First-principles data

## LiRh₂Sb (#225)
r²SCAN+rVV10 results
photon-energy span of the hyperbolic band: 0.00 eV
CIE 1976 a,b chroma: 11
lightness index L*: 76
a* (redness/greenness): -7
b* (yellowness/blueness): 8
lowest plasma energy ħω_p over all polarisations: 4.69 eV

## Ti₃AsN₂ (#194)
r²SCAN results
photon-energy span of the hyperbolic band: 0.00 eV
CIE 1976 a,b chroma: 4
lightness index L*: 84
a* (redness/greenness): 3
b* (yellowness/blueness): 3
lowest plasma energy ħω_p over all polarisations: 4.26 eV

## τ-MnAl (#123)
r²SCAN results
photon-energy span of the hyperbolic band: 0.00 eV
CIE 1976 a,b chroma: 4
lightness index L*: 76
a* (redness/greenness): 2
b* (yellowness/blueness): 4
lowest plasma energy ħω_p over all polarisations: 3.29 eV

## La₁₀Sn₄O₃ (#139)
r²SCAN+rVV10 results
photon-energy span of the hyperbolic band: 0.00 eV
CIE 1976 a,b chroma: 6
lightness index L*: 73.7
a* (redness/greenness): 2
b* (yellowness/blueness): 5
lowest plasma energy ħω_p over all polarisations: 1.91 eV

## Zr3TaN2 (R-3m)
r²SCAN results
photon-energy span of the hyperbolic band: 0.00 eV
CIE 1976 a,b chroma: 7
lightness index L*: 79
a* (redness/greenness): -4
b* (yellowness/blueness): 6
lowest plasma energy ħω_p over all polarisations: 3.86 eV

## Sc2N (I41/amd)
r²SCAN results
photon-energy span of the hyperbolic band: 0.00 eV
CIE 1976 a,b chroma: 1
lightness index L*: 64
a* (redness/greenness): 1
b* (yellowness/blueness): 0.0
lowest plasma energy ħω_p over all polarisations: 2.22 eV

## Nb4BeC2 (Cmcm)
r²SCAN results
photon-energy span of the hyperbolic band: 0.00 eV
CIE 1976 a,b chroma: 3
lightness index L*: 76
a* (redness/greenness): 2
b* (yellowness/blueness): 2
lowest plasma energy ħω_p over all polarisations: 2.21 eV

## Sc2Pt4GaGe (P4/mmm)
r²SCAN results
photon-energy span of the hyperbolic band: 0.00 eV
CIE 1976 a,b chroma: 3
lightness index L*: 81
a* (redness/greenness): -1
b* (yellowness/blueness): 3
lowest plasma energy ħω_p over all polarisations: 3.28 eV

## Γ phase (Fe₄Zn₉)
r²SCAN results
photon-energy span of the hyperbolic band: 0.00 eV
CIE 1976 a,b chroma: 4
lightness index L*: 84
a* (redness/greenness): 0.00
b* (yellowness/blueness): 4
lowest plasma energy ħω_p over all polarisations: 4.31 eV

## Y₂CuGe₄ (#38)
r²SCAN+rVV10 results
photon-energy span of the hyperbolic band: 0.00 eV
CIE 1976 a,b chroma: 4
lightness index L*: 79
a* (redness/greenness): -1
b* (yellowness/blueness): 4
lowest plasma energy ħω_p over all polarisations: 2.40 eV

## spinel CuCr₂S₄
r²SCAN results
photon-energy span of the hyperbolic band: 0.00 eV
lowest plasma energy ħω_p over all polarisations: 1.71 eV
intermediate principal plasma energy normalized to the largest: 1
negative of the ratio of the real to the imaginary part of the permittivity at 633 nm: 0.00
polarization contrast in reflectance at 633 nm: 0 points

## ZnSiBi₂ (#115)
r²SCAN+rVV10 results
photon-energy span of the hyperbolic band: 0.00 eV
CIE 1976 a,b chroma: 8
lightness index L*: 70
a* (redness/greenness): 0.00
b* (yellowness/blueness): -8
lowest plasma energy ħω_p over all polarisations: 1.64 eV